- InV2C (No. 194): r2SCAN V/N 13.2 Å³/atom
- Pt2PdCs6 (No. 71): PBE total magnetic moment per atom 0.00 μB/atom
- SrEuNb2O6 (Cmmm): r2SCAN E_f -3.07 eV/atom
- Al2MgO4 spinel: diffusion Monte Carlo on cohesion (with LDA's fixed nodes, against r2SCAN) DMC correction to E_coh -0.07 eV/atom
- NbNaN2 (No. 166): r2SCAN+rVV10 density 5.06 g cm⁻³, crystal binding energy relative to isolated atoms 5.41 eV/atom
- GeReF8 (No. 38): r2SCAN+rVV10 density 5.70 g cm⁻³, crystal binding energy relative to isolated atoms 4.25 eV/atom
- CaCO3 (P321): r2SCAN density 2.70 g cm⁻³, ΔE vs. competing phases 8 meV per atom, crystal binding energy relative to isolated atoms 6.07 eV/atom [expt.: CaCO3 (R-3c): cohesive energy = 2849.3 kJ/mol (298.15 K, enthalpy of atomisation at 298 K); CaCO3 (calcite, R-3c): density = 2.71 g/cm³ (at STP)]
- SnCeBa2O6 (No. 87): HSE06 theoretical bandgap energy 4.26 eV
- Be4CoSi (No. 216): linear response in PBEsol EPC constant λ 0.41
- Cu2PbBr6 (No. 4): r2SCAN+rVV10 V/N 28.3 Å³/atom
- KFeP (P4/nmm), double counting: fixed, kelvin: 600: PBEsol+DMFT at 600 K with a fixed double counting DMFT magnetic-ion character of the band-edge states (lesser of the two edge values, 0 if there is no gap or a broad band defines it) 0.0 %
- Mn2CrI3Br4 (C2/m): r2SCAN+rVV10 density 4.53 g cm⁻³, crystal binding energy relative to isolated atoms 2.91 eV/atom